Calculated properties

With SevenNet-l3i5 (machine-learned potential), we obtain for the yttrium titanium oxide Y$_{3}$TiO (Pm-3m, no. 221) a B$_{0}$ of 101 GPa. Calculations on NbOs3 (Pm-3m) with PBEsol+D3(BJ) yield a B$_{0}$ of 371 GPa.